Simulation summary

[r²SCAN+rVV10] Cs2AgNbS4 (space group Fddd): nearest neighbours (Nb–S) = 2.30 Å, nearest neighbours (Ag–S) = 2.52 Å, nearest neighbours (Cs–S) = 3.52 Å